compound; space group; case; method; remark; result
Mo3 S5 Te1; -; sheet; PBEsol; -; "average nearest-neighbor distance 2.425 Å; vertical distance between the top and bottom atoms 3.492 Å; lattice parameter along the a axis 5.520 Å; average distance from the Mo site to its 6 nearest neighbors 2.444 Å"
beta-InSe; P6₃/mmc; at a pressure of 0.5 GPa; PBE+D3(BJ); -; lowest q = 0 optical phonon frequency ν_opt (minus sign if imaginary) 19.56 cm^-1
CrAlO2Cl2; Pmm2; +1.5% uniaxial strain along [010]; PBE; -; max. atomic spin moment m_s 2.394 μB
AgCu2Sn; P-6m2; -1.6% biaxial strain in the (0001) plane; r2SCAN; -; calculated band gap 0.0 eV
C2 N2 Ta3 W1; Cm; (100)-plane biaxial strain: +1.2%; PET-OMAD-S (machine-learned potential); -; average volume per atom 11 Å³/atom
TaMoC2; R-3m; -; LDA; -; calculated band gap 0.0 eV
F2 Fe1 O2 Sb1; C2/c; (100)-plane biaxial strain: -1%; PBEsol; doubtful; electron effective mass m* 6.39 m₀
MoP; P-6m2; -; PBE; -; lowest q = 0 optical phonon frequency ν_opt (minus sign if imaginary) 392.1 cm^-1
ordered ZnS₀.₂₅Se₀.₃₇₅Te₀.₃₇₅; Pm; (001)-plane biaxial strain: -4.5%; PBE; -; "lattice parameter along the a axis 6.816 Å; lattice constant b 3.939 Å; lattice parameter c 13.87 Å; mass density 5.381 g/cm3; average nearest-neighbor distance 2.430 Å; shortest center-to-vertex distance in the S coordination polyhedron 2.329 Å"
Al2TaNbSe8; C2/m; -; PBEsol; -; calculated band gap 0.0 eV
C1 Ge1 Sn2; Cm; -; PBEsol; -; ΔE_f 0.6 eV per atom
Nb1 O8 W3; Cmmm; -; PBEsol; -; maximum distance from O to its first-shell neighbors 2.074 Å